[DFT-r2SCAN] Hf₃IrSi₃ [C2/m]: modulus of rigidity = 98 GPa, Young modulus = 250 GPa
[DFT (LDA)] AuAl [P21/m], (10-1) surface: work function Φ = 4.52 eV